DFT results

We ran HSE on an O vacancy with added H near the interface of amorphous Al2O3 on amorphous SiO2 (1.2 Å into the amorphous Al2O3 from interface 2) (remark: one site in one model; not checked against measurements) and found that its binding energy (positive if bound) relative to interstitial H 4.3 Å into the amorphous SiO2 (Fermi level at the CBM of amorphous Al2O3) is 0.95 eV.